First-principles data

monoclinic ZnCd5Te2S2Se2 in Cm
functional: LDA
remark: doubtful: it includes the strain energy of another functional's geometry
E_mix (ref. Cd5ZnS4Se2 and Cd5ZnTe4Se2, both Cm): 22.20 meV/atom

monoclinic ZnCd5TeS3Se2 in Cm
functional: HISS+SOC
remark: doubtful: it includes the strain energy of another functional's geometry
E_mix (ref. Cd5ZnS4Se2 and Cd5ZnTe4Se2, both Cm): 26.35 meV/atom

monoclinic ZnCd5Te3SSe2 in Cm
functional: HISS+SOC
remark: doubtful: it includes the strain energy of another functional's geometry
E_mix (ref. Cd5ZnS4Se2 and Cd5ZnTe4Se2, both Cm): 11.38 meV/atom